{"compound": "GeC5Si2", "space_group": "Cm", "method": "r2SCAN", "average nearest-neighbor distance at the 4-coordinate C site [Å]": 1.806}